Computed values

NbSb₃O₈ in #7 by DFT (r2SCAN) → minimum niobium–oxygen bond distance d_min 1.89 angstrom, minimum antimony–oxygen bond distance d_min 1.94 angstrom
ZrInNiS₃ in #11 by DFT (r2SCAN) → Ni 3d electron count per atom (filled states) 8.8, centre of gravity of the occupied Ni 3d states with respect to the Fermi energy -1.94 eV, In 5s electron count per atom (filled states) 1.8, centre of gravity of the occupied In 5s states with respect to the Fermi energy -3.40 eV, In 5p electron count per atom (filled states) 1.0, Zr 4d electron count per atom (filled states) 2.8
SnMn₂PbO₆ in #146 by r2SCAN+U → average electron effective mass 1.30 m_e
ScSbO₄ in #15 by DFT (r2SCAN) → cell volume per atom 11.2 Å³/atom
CrY₆Si₂S₁₄ in #1 by DFT (r2SCAN) → T_N 5.9 K, mean-field critical temperature 15 K, T_CW -13 K, spin-wave bandwidth 2.0 meV, maximum magnon velocity v_max 1.5 km s⁻¹, lowest magnon propagation speed 0.44 km s⁻¹
Nb₅Cs₃O₁₄ in #157 by DFT (r2SCAN) → mean Bader effective charge Q_B of Cs 0.90 e, mean Bader effective charge Q_B of Nb 2.74 e, mean Bader effective charge Q_B of O -1.17 e
BaO₃ in #41 by hybrid DFT (HSE06) → computed minimum direct band gap 4.49 eV, computed SOC-corrected band gap 4.50 eV
Pd₈MgTe₂ in #2 by DFT (r2SCAN) → V_zz at the Mg nucleus 1.98 ×10²¹ V/m², η of the EFG at Mg 0.23, Mg quadrupolar coupling magnitude 9.51 MHz, highest ν_NQR(Mg) 2.82 MHz, V_zz at the Te nucleus -6.64 ×10²¹ V/m², η of the EFG at Te 0.96
VTlCs₂Se₄ in #121 by r2SCAN+rVV10 shifted to the HSE06 gap → long-wavelength index of refraction 2.44, ε_∞ 5.95, real refractive index (589 nm) 2.86, long-wavelength birefringence 0.469, refractive-index anisotropy at 589 nm 0.942, energy at which direct absorption first reaches 1 per micrometre 2.45 eV
Al₃AgZr₂ in #166 by DFT (r2SCAN) → ⟨ε_2^inter⟩ (800–2500 nm) 32
KRb₄CsSb₂ in #187 by r2SCAN+rVV10 → density-of-states mass of conduction electrons 0.17 m_e, conduction band effective density of states N_c at 300 K 1.8e+18 cm^-3, splitting between the lowest and second-lowest conduction bands 2.04 eV, effective hole mass 2.7 m_e, density of states effective mass of holes 5.6 m_e, valence-band effective DOS at 300 K 3.3e+20 cm^-3
Sc4Ni2PdCu in R-3m by DFT (r2SCAN) → minimum scandium–copper bond distance d_min 2.75 angstrom, minimum scandium–nickel bond distance d_min 2.76 angstrom, minimum scandium–palladium bond distance d_min 2.79 angstrom